Simulation summary

Crystal & Symmetry & Method & Remark & Result & measured \\
\hline
TaMoCo2 & Pmmm & DFT (r2SCAN) & - & resistivity ρ at 300 K 16.8 μΩ cm & - \\
NaHO & Cmc2$_{1}$, orthorhombic & G0W0+BSE & - & E$_{b}$ (lowest direct exciton) 1.201 eV; first bright exciton energy E$_{X}$ 6.456 eV; n(589 nm) with excitonic effects 1.545 & NaHO (orthorhombic, Cmcm): refractive index 1.47 (at 589 nm, middle principal value) \\
MoTa$_{3}$Nb$_{2}$C$_{3}$ & P3m1, trigonal & OFR2 & - & formation energy -0.57 eV atom⁻¹ & - \\
AlGa$_{2}$NO$_{7}$ & Cm, monoclinic & optB88-vdW & doubtful & electron effective mass m* 5.74 m0 & - \\